Q: What does GGA-PBE give for Li$_{3}$PSeS$_{3}$ (Cm)?
A: The formation energy from the elements is -0.89 eV atom⁻¹.

Task: estimate the r²SCAN result for the Ge$_\text{Al}$ defect in zincblende AlN (1/27 substitution).
Answer: substitutional energy 4.63 eV

Q: What does GGA-PBEsol give for the (110) surface of AgPb (Pm-3m) (12.9 Å film)?
A: The density of states within about 0.2 eV of the Fermi energy is 0.407 states/eV per atom.

Task: estimate the PW91 result for TiSe (Pnma).
Answer: density of states within about 0.2 eV of the Fermi energy 0.586 states/eV per atom

Task: estimate the GGA-PBE result for the v$_\text{Co}$[0] defect (14-fold site) in Co$_{3}$Fe$_{2}$ (I4/mmm) (25-atom supercell, Fe-rich conditions).
Answer: E$_{f}$ 1.46 eV

Task: estimate the DFT-LDA result for a (111) slab of 3C-Ag (t$_{film}$ = 9.6 Å).
Answer: surface formation energy 1.35 J m⁻²
In the lab, Ag (Fm-3m) shows a mean surface energy of 1.14 J/m² (crystal-vapor).

Task: estimate the GGA-PBE result for F substituting for O (site 3 of 3) in Mg4ZnO5 (R-3m) (1 in 20).
Answer: computed largest energy gap near the Fermi level 2.627 eV and computed energy of the lowest unoccupied state relative to the highest occupied state 0.000 eV

Task: estimate the HSEsol result for a (11$\bar{2}$0) slab of Ga$_{2}$BSbAs$_{2}$ (P3m1) (t$_{film}$ = 3.9 Å).
Answer: CBM depth below vacuum 3.66 eV

Q: What does GGA-PBEsol give for the (010) surface of Ti2SiGe (C2/m) (5.5 Å film)?
A: The work function is 4.12 eV.

Q: What does r²SCAN give for a (010) slab of In$_{2}$ScYN$_{4}$ (Cm) (t$_{film}$ = 8.3 Å)?
A: The computed smallest direct gap is 0.341 eV.

Task: estimate the r²SCAN result for the O$_\text{i}$[0] defect in AlB2-type YB$_{2}$ (supercell size: 24 atoms).
Answer: density of states within about 0.4 eV of the Fermi energy 0.257 states/eV per atom

Task: estimate the GGA-PBE result for GaAlO$_{3}$ (R$\bar{3}$).
Answer: V/N 10.1 A^3/atom

Task: estimate the GGA-PBEsol result for the I$_\text{Se}$ defect in Mg$_{3}$Li$_{2}$As$_{2}$Se (P4/mmm) (1/4 substitution).
Answer: unit-cell parameter a 3.927 Å, unit cell dimension c 9.742 Å, ⟨d⟩ from the doped site to its 6 NNs 2.880 Å and volume change per atom 1.865 %

Task: estimate the GGA-PBE result for MnTaSi$_{4}$ (C2/m).
Answer: net magnetization 0.11 μB/atom

Task: estimate the rVV10 result for an atomically thin sheet of Ge$_{2}$SSe (P2$_{1}$/m) (1L nanosheet).
Answer: average nearest-neighbor distance 2.499 Å, vertical distance between the top and bottom atoms 2.531 Å, unit-cell parameter a 3.881 Å and cell parameter along the b axis 4.378 Å

Q: What does GGA-PBEsol give for Bi$_{2}$AlGa (P3m1)?
A: The bulk elastic modulus is 43 GPa.